{"compound": "In₃Se₂S₂", "space_group": "R3̄m", "method": "r2SCAN+rVV10", "density [g/cm³]": 5.67, "energy above competing phases [meV/atom]": 44, "cohesive energy [eV/atom]": 3.46, "states at Fermi level [per eV per atom]": 0.14}